DFT results

optB88-vdW on rev-vdW-DF2 geometries run on bare Cu(100), ordered monolayer of the alkyne C20H38 (R-C≡CH → RCC* + ½ H2, R = octadecyl), 4.51 molecules per nm², 2 per cell (remark: this kind of calculation missed its lab check; such changes were mostly too negative; noisy by about 0.05 eV) finished: change in work function on coating = -1.66 eV